First-principles data

[DFT-LDA] HfSiO4 (space group Cmmm), (010) surface, 6.5 Å film (remark: doubtful: it includes the strain energy of another functional's geometry): specific surface energy = 1.4 J/m^2
[DFT (PBE)] cubic Fe4CoNi3Al8 (space group Pm-3m): DOS within ~0.4 eV of E_F = 0.491 states/eV per atom, G_VRH = 109.7 GPa, Young's modulus (Voigt–Reuss–Hill average) = 269.2 GPa, mixing enthalpy with respect to Fm-3m FeNiAl2 and Fm-3m FeCoAl2 = -13.72 meV per atom, Hill-averaged Poisson ratio = 0.227, longitudinal wave velocity of the polycrystalline aggregate = 7.240 km/s
[DFT (PBE)] ZrSn2S6, 2D sheet: electron band mass = 0.68 m0
[revPBE] orthorhombic BaAl2Si2(010) surface (space group Pnma), d_slab = 4.3 Å: VBM depth below vacuum = 3.2 eV
[BLYP] rhombohedral Li4CdP2 (space group R-3m): wavenumber of the lowest-lying optical phonon at the Brillouin zone centre (negative if imaginary) = 58.16 cm⁻¹
[DFT (PBE)] monoclinic ordered CuIn0.5Al0.5O2 (space group C2/m) (remark: doubtful): average high-frequency dielectric constant = 5.385, mean long-wavelength refractive index = 2.321
[DFT (PBE)] Ni2HfTiO6 (space group R3), Cr substituting for Ni (site 2 of 2), 1 in 8: lattice parameter along the a axis = 5.207 Å, c = 13.90 Å, mean dopant–neighbour distance over the 6 closest atoms = 2.025 Å, ΔV/V (per-atom volumes) = 0.163 %
[DFT (PBEsol)] rock-salt ScN (space group Fm-3m), S substituting for N, 1 in 16: lattice parameter along the a axis = 4.517 Å, mean dopant–neighbour distance over the 6 closest atoms = 2.402 Å, ΔV/V (per-atom volumes) = 3.095 %
[HSE06@PBE] α-silver gallium oxide(11-20) surface (space group R-3m), d_slab = 7.5 Å: conduction band minimum below the vacuum level = 4.3 eV
[revPBE] cuprite cuprous oxide: calculated minimum vertical band gap = 0.602 eV [measured: band gap 2.1 eV (298 K)]
[PET-MAD-S 1.6 (machine-learned potential)] tetragonal Li4RhH4(001) surface (space group I4/m), d_slab = 4.0 Å: specific surface energy = 0.6 J/m^2
[optB88-vdW] WMoSe4 (space group Pmma), sheet, 2 layers (remark: doubtful): electron band mass = 0.71 m0
[DFT (PBE)] cubic La4P3N (space group Pm-3m): maximum zone-centre phonon frequency ω_max of the modelled cell = 236.4 cm⁻¹
[DFT-LDA] rock-salt silver bromide, neutral vacant Br site (Va_Br), 32-atom simulation cell, Ag-rich chemical potentials (remark: doubtful: it includes the strain energy of another functional's geometry): defect formation energy = 0.8 eV
[DFT (PBE)] orthorhombic HfSnWGeO8 (space group Imm2): DOS within ~0.4 eV of E_F = 0.257 states/eV per atom
[DFT (PBE)] δ-tungsten mononitride(11-20) surface (space group P-6m2), d_slab = 8.6 Å: average nearest-neighbor distance ⟨d_NN⟩ = 2.141 Å, slab thickness between the outermost nuclei = 7.043 Å, minimum nearest-neighbour distance = 2.100 Å
[DFT (r2SCAN)] tetragonal LaNi2Ge2(100) surface (space group I4/mmm), d_slab = 6.2 Å: specific surface energy = 1.4 J/m^2
[PBE0@PBE] 3C-gallium phosphide(110) surface, d_slab = 11.7 Å: VBM depth below vacuum = 6.1 eV [measured: ionisation energy 5.98 eV (single crystal, (110) face, 1x1 surface)]
[DFT-LDA] rhombohedral zinc silicon nitride (space group R3m), S at the N position (S_N) (next to 1 Si), substituted fraction x = 1/14 (remark: doubtful: it includes the strain energy of another functional's geometry): ΔE_sub = 2.5 eV
[PET-OMAD-S (machine-learned potential)] rhombohedral Hf2Zr2C3N (space group R-3m), neutral vacant Zr site (Va_Zr), pure-element reservoirs, 32-atom supercell: defect formation energy = 8.7 eV
[HSE06@PBE] ordered Sb2Se0.5Te2.5, neutral Se antisite on the Te site (Se_Te) (site 2 of 3) in a sheet, supercell of 20 atoms: calculated largest energy gap near the Fermi level = 0.888 eV, calculated E_LUMO − E_HOMO = 0.888 eV
[DFT (PBE)] tetragonal RuNiAl2(110) surface (space group P4/mmm), d_slab = 4.2 Å: DOS within ~0.2 eV of E_F = 0.841 states/eV per atom
[DFT (PBEsol)] monoclinic molybdenum diphosphide(100) surface (space group C2/m), d_slab = 11.1 Å: DOS within ~0.2 eV of E_F = 0.371 states/eV per atom
[PBE+D3(BJ)] epsilon-indium monoselenide (space group P-6m2), 2D sheet, 2L: average nearest-neighbor distance ⟨d_NN⟩ = 2.656 Å, thickness between the outermost atoms = 13.70 Å, average interlayer spacing = 8.325 Å
[DFT (PBE)] AlInN2 (space group P-4m2): K_0 = 155 GPa
[DFT (PBE)] tetragonal Sr2HfRuO6(100) surface (space group I4/m), d_slab = 11.4 Å (remark: doubtful: differences from other cells or methods may come from unequal k-meshes, smearings or other settings): maximum local spin moment = 1.016 μB
[DFT (r2SCAN)] orthorhombic CFTS (space group Fmm2): maximum local spin moment = 3.104 μB
[PBE+D3] rhombohedral PbSi4C5 (space group R3m), neutral vacant C site (Va_C) (site 2 of 5), pure-element reservoirs, 30-atom supercell (remark: doubtful: it includes the strain energy of another functional's geometry): defect formation energy = 2.7 eV
[revPBE+D3(BJ)] hexagonal ordered In0.5Ga0.5S (space group P-6m2), Mg at the In position (Mg_In), substituted fraction x = 1/8 (remark: doubtful: the moment doesn't fit the electron count, so bands are partly filled on this k-mesh): net μ_spin per cell = 0.555 μB, maximum local spin moment = 0.090 μB
[PET-OMat-S (machine-learned potential)] ThSi2-type barium digermanide: E_f = -0.5 eV per atom
[DFT-LDA] CdI2-type ferrous chloride, 2D sheet, 4L: work function = 5.3 eV
[DFT (PBEsol)] monoclinic ordered Hf0.5Ti0.5GeSi(100) surface (space group C2), d_slab = 4.4 Å (remark: doubtful: it includes the strain energy of another functional's geometry): specific surface energy = 1.5 J/m^2